Calculations on the (100) surface plane of tetragonal HfNi2B2 [I4/mmm, no. 139] (8.5 Å film) with HSEsol yield a mean density of states in a window of roughly ±0.2 eV centred on E_F of 0.499 states/eV per atom.